compound & theory & energy barrier for the surface reaction from the adsorbed initial state [eV] \\
\hline
CH₂NC* dissociation to CHNC* + H* at the (0001) surface of ruthenium & RPBE//rev-vdW-DF2 & 0.65 \\